Computed values

*IrF6 → *IrF5 + *F on Ir(111) predosed with fluorine to 5.8 atoms nm⁻², lateral cell area: 1.03 nm² by harmonic transition-state theory on r2SCAN+rVV10//rev-vdW-DF2 (remark: the same calculation in rev-vdW-DF2 missed its lab check on clean surfaces' barriers; may be too fast, as any rise to the separated fragments isn't counted) -> log10 of the forward rate constant in s⁻¹ (200 °C) 9.0, log10 of the forward rate constant in s⁻¹ (300 °C) 9.7, log10 of the forward rate constant in s⁻¹ (400 °C) 10.2, log10 of the reaction probability per collision from the gas (300 °C, if the layer doesn't block it) 0.0
MoCl5* → MoCl4* + Cl* on Mo(110) by harmonic transition-state theory on r2SCAN+rVV10//rev-vdW-DF2 (remark: the same calculation in rev-vdW-DF2 missed its lab check on barriers; the path may rise further; it probably has a faster way to split; only an estimate, as no saddle converged; further bonds break past the saddle) -> log10 of the forward rate constant in s⁻¹ (200 °C) 11.2, log10 of the forward rate constant in s⁻¹ (300 °C) 11.4, log10 of the forward rate constant in s⁻¹ (400 °C) 11.5, log10 of the backward rate constant in s⁻¹ (300 °C, per site at unit coverages) -0.1, log10 of the reaction probability per collision from the gas (300 °C) 0.0
loss of H from cyclo[C(C(C)(CH3))CHCHC(CH)CHCH]* to the surface, giving cyclo[C(C(C)(CH3))CHCHC(C)CHCH]* + H*, on Ru(10-11) by harmonic transition-state theory on RPBE//rev-vdW-DF2 -> log10 of the forward rate constant in s⁻¹ (200 °C) 7.8, log10 of the forward rate constant in s⁻¹ (300 °C) 8.8, log10 of the forward rate constant in s⁻¹ (400 °C) 9.5, log10 of the backward rate constant in s⁻¹ (300 °C, per site at unit coverages) 5.9
the reaction Rh(PF3)* → Rh* + PF3* on Rh(211) by harmonic transition-state theory on rev-vdW-DF2 (remark: this method missed its lab check on barriers; no saddle, as the path falls straight to the products) -> log10 of the forward rate constant in s⁻¹ (200 °C) 11.3, log10 of the forward rate constant in s⁻¹ (300 °C) 11.5, log10 of the forward rate constant in s⁻¹ (400 °C) 11.6, log10 of the backward rate constant in s⁻¹ (300 °C, per site at unit coverages) 10.9